compound, space group, system, theory, remark, result
NaBaLaWO6, F-43m, -, DFT (LDA), -, formation energy -2.90 eV per atom
AgCuGa₂O₄, "P6̄m2, #187", at 1.5 GPa, hybrid DFT (HSE06), without LO-TO splitting, highest zone-center phonon 753 cm⁻¹
ordered CsMgP₀.₅As₀.₅, "P4mm, #99", -, PET-OMAD-S (machine-learned potential), -, elastic constant C44 13.15 GPa; Poisson's ratio (Hill average) 0.201; longitudinal speed of sound in a polycrystal 3.314 km/s; transverse speed of sound in a polycrystal 2.027 km/s; elastic Debye temperature 216.9 K
TiSnS₂Se₂, "P3̄m1, #164", constrained to the TiPtS₂Se₂ lattice, rVV10, -, theoretical band gap 0.00 eV